Computed values

HSE06+D3(BJ) predicts that C₇H₁₂Cl₆N₆O₆ [C2, No. 5] (remark: without LO-TO splitting) has a highest-frequency Γ mode without LO–TO splitting of 3837 1/cm.

MACE-MPA-0 (machine-learned potential) predicts that Zn₂Ge [Fm3̄m, No. 225] (remark: without LO-TO splitting) has a highest-frequency Γ mode without LO–TO splitting of 157 1/cm.